Computed values

## In [Im-3m], Ag substituting for In, 1 in 32
PET-MAD-S 1.6 (machine-learned potential) results
substitutional energy: 0.20 eV

## AlGa$_{2}$ScN$_{4}$ [P-42m, tetragonal], Co atom occupying an Al lattice site (Co$_{Al}$), 1-in-4 replacement
SevenNet-l3i5 (machine-learned potential) results
substitutional energy: 4.33 eV

## Ni$_{2}$Sc [Fd-3m, cubic], Ti atom occupying a Sc lattice site (Ti$_{Sc}$), 1-in-8 replacement
SevenNet-0 (machine-learned potential) results
substitutional energy: 0.33 eV

## Al$_{2}$PbO$_{4}$ [Ama2, orthorhombic], Ga atom occupying an Al lattice site (Ga$_{Al}$), 1-in-12 replacement
r2SCAN+rVV10 results
substitutional energy: 3.07 eV

## Al$_{2}$Ga$_{3}$InN$_{6}$ [Cm, monoclinic], O atom occupying a N lattice site (O$_{N}$) (site 1 of 6), 1-in-12 replacement
SevenNet-0+D3(BJ) (machine-learned potential) results
substitutional energy: -1.92 eV

## rock-salt ScS, P atom occupying a S lattice site (P$_{S}$), 1-in-16 replacement
DFT (PBEsol) results
substitutional energy: 0.52 eV

## NiFeAs$_{4}$ [R-3m, rhombohedral], Al atom occupying a Fe lattice site (Al$_{Fe}$), 1-in-4 replacement
PET-OMat-S (machine-learned potential) results
substitutional energy: 0.37 eV

## Hf$_{2}$CN [P-1, triclinic], Mo atom occupying a Hf lattice site (Mo$_{Hf}$) (next to 2 C and 4 N), 1-in-16 replacement
SevenNet-0 (machine-learned potential) results
substitutional energy: 3.19 eV

## chalcopyrite GaAgTe$_{2}$, Sn atom occupying a Ga lattice site (Sn$_{Ga}$), 1-in-8 replacement
PET-OMat-S+D3(BJ) (machine-learned potential) results
substitutional energy: 0.83 eV

## In2GaAl3N6 [P3m1], Ge substituting for N (site 6 of 6), 1 in 18
DFT (PBE) results
substitutional energy: 4.42 eV

## rock-salt AlN, Mg atom occupying an Al lattice site (Mg$_{Al}$), 1-in-16 replacement
PET-MAD-S 1.6 (machine-learned potential) results
substitutional energy: 1.59 eV

## AlGaSc$_{2}$O$_{6}$ [R3, rhombohedral], Si atom occupying a Ga lattice site (Si$_{Ga}$), 1-in-4 replacement
DFT (PBEsol) results
substitutional energy: 0.16 eV